SnGe<sub>7</sub> (tin germanide) (Cm, No. 8) by rSCAN (remark: doubtful: it includes the strain energy of another functional's geometry) → enthalpy of formation 0.05 eV atom⁻¹
Rb<sub>2</sub>Sn<sub>2</sub>H<sub>5</sub>Br (P4/mmm, No. 123) by PET-MAD-S 1.6 (machine-learned potential) → enthalpy of formation -0.15 eV atom⁻¹